First-principles data

C11H6O4 (P-1) was studied in r²SCAN+rVV10, where its electron effective mass equals 12.00 electron masses.